Calculated properties

With HSE06 hybrid DFT, we obtain for interstitial Rh in monoclinic HfO2 in P21/c (net spin 0 μB at charge +3 and 1 μB at charge +2) (remark: a lower electronic state was found; from an extrapolated curve; such barriers missed their lab check, and real ones can be far lower) a classical capture barrier from the configuration-coordinate curves (electron capture at charge +3) of 0.85 eV.